Computed values

* AlNi2Si3 in P-4m2, tetragonal, elements: Al and Si: r2SCAN lowest E_f(Al_Si + Si_Al) -0.03 eV